DFT-r2SCAN predicts that NdMnSbO in P4/nmm, no. 129 (remark: 4f levels left out; 4f moments left out) has a linear pressure coefficient of Eg of -7.8 meV/GPa, a computed change in band gap per unit volumetric strain of 0.52 eV, a computed aV (lowest direct gap) of 0.92 eV, a logarithmic volume derivative of the magnetic moment of 0.30 and a bulk modulus −V(∂P/∂V) of 66.4 GPa. DFT-r2SCAN gives Li2CuUS4 in P2/m, no. 10 a formation energy from the elements of -1.3 eV atom⁻¹. DFT-r2SCAN gives La2ScNiRh2Sn3 in Amm2, no. 38 a number of electrons in occupied 5d states per La atom of 2.3, a band center ε_5d − EF of occupied La states of -2.40 eV, a number of electrons in occupied 4f states per La atom of 0.2, a band center ε_4f − EF of occupied La states of -1.63 eV, a number of electrons in occupied 3d states per Sc atom of 1.7 and a band center ε_3d − EF of occupied Sc states of -1.93 eV. r2SCAN shifted to the HSE06 gap predicts that RbPaV2O7 in P4/mmm has a real part of the refractive index at 589 nm with the electric field perpendicular to c of 2.44 and a refractive index n in the crystallographic c direction at λ = 589 nm of 2.47. DFT-r2SCAN gives Sr5Pt4 in Pnma, no. 62 a second-order elastic constant C11 of 54.0 GPa, a second-order elastic constant C12 of 22.5 GPa, a second-order elastic constant C13 of 33.4 GPa, a second-order elastic constant C22 of 71.0 GPa, a second-order elastic constant C23 of 31.8 GPa and a second-order elastic constant C33 of 75.9 GPa. DFT-r2SCAN gives Ag5SbO4 in C2/m, no. 12 a volume per atom of 14 Å^3/atom. DFT-HSE06 predicts that C30H14CuF8O4 in P-1, no. 2 has a largest sphere-integrated Cu moment magnitude of 0.73 μ_B. DFT-HSE06 predicts that ordered Hf0.5Zr0.5O2 in I41/a, no. 88 has a computed direct band gap of 6.03 eV, a computed band gap including spin-orbit coupling of 5.98 eV and a computed minimum direct band gap with spin-orbit coupling of 6.03 eV. DFT-r2SCAN gives CuAu3Al2 in Imma, no. 74 a product of resistivity and electron mean free path along the least favourable axis of 12.0 ×10⁻¹⁶ Ω m². DFT-r2SCAN predicts that Pd2AuSi4 in R-3m, no. 166 has a minimum palladium–silicon bond distance d_min of 2.43 angstrom and a minimum gold–silicon bond distance d_min of 2.65 angstrom. DFT-r2SCAN gives Mn2N in P42/mnm, no. 136 a net magnetization of 0.0 Bohr magnetons per atom. r2SCAN+U predicts that Ag2CuFeO4 in P2/m, no. 10 has a m*_DOS (electrons) of 2.5 m_e, an effective density of states for electrons at T = 300 K of 9.9e+19 cm^-3, a separation between the lowest conduction band and the next one of the same spin of 0.08 eV, a hole effective mass mh* of 2.0 m_e, a hole DOS effective mass of 3.9 m_e and an effective DOS Nv (T = 300 K) of 1.9e+20 cm^-3.